Computed values

## SiHF3 adsorbed on the Co/Si-terminated CoSi(100) surface
detailed balance with unit sticking on optB88-vdW//rev-vdW-DF2 results
remark: the same calculation in rev-vdW-DF2 missed its lab check on binding energies
log10 k_des(200 °C) in s⁻¹: 4.4
log10 k_des(300 °C) in s⁻¹: 6.4
log10 k_des(400 °C) in s⁻¹: 7.8

## Si(111) capped by a monolayer of H, one on each topmost Si, etch step (*Si)3SiH + HF(g) → (*Si)2SiHF + *SiH (HF breaking the Si-Si back bond), 1.15 nm² supercell
r2SCAN+rVV10 results
product-state length of the new Si-F bond: 1.62 Å
product-state length of the new Si-H bond: 1.49 Å